Calculated properties

According to r2SCAN+rVV10, a surface Ru atom (bonded to 6 Al and 4 Ru, and to I of the adsorbate; 0.1 Å above the adsorbate-free surface's top heavy atom; one of 2 alike) beside intact adsorbed HI on bare RuAl(110) (coverage 1.00 per nm²) (remark: at best metastable, as a reacted form is lower) has a Ru-Al bond length (min) of 2.57 Å, a longest Ru–Al bond length of 2.65 Å, a min. Ru-Ru bond distance of 2.91 Å, a longest Ru–Ru bond length of 3.05 Å and a d(Ru–I_ads) of 2.72 Å.